Calculated properties

According to DFT (PBEsol), S substituted for W at the (211) twin boundary of C11b-type WSi2 (one solute atom per 0.85 nm²) (remark: not checked against measurements; the solute relaxes over 1 Å off that site) has a min E_seg vs. substitutional solute in bulk WSi2 (E_seg < 0: segregation favored) of -2.12 eV.